Calculated properties

When a F–F defect pair (F_{O}–F_{O}) in baddeleyite (ZrO2) (charge +1, spin 1/2, on the O site with 3 Zr at a mean 2.09 Å and the O site with 3 Zr at a mean 2.09 Å, about C1 symmetry) is calculated with PBEsol on HSE06 geometries, the spin population summed over all F atoms is 0.05 electrons, the spin population summed over all O atoms is 0.27 electrons and the spin population summed over all Zr atoms is 0.68 electrons.
We ran r²SCAN on HSE06 geometries on a F–Lu defect pair (F_{O}–Lu_{Hf}) in monoclinic HfO2 (P21/c) (charge -1, spin 1/2, on the O site with 3 Hf at a mean 2.08 Å, about C1 symmetry) and found that its spin population summed over all F atoms is 0.01 electrons, its spin population summed over all Hf atoms is 0.64 electrons, its spin population summed over all Lu atoms is 0.00 electrons and its spin population summed over all O atoms is 0.35 electrons.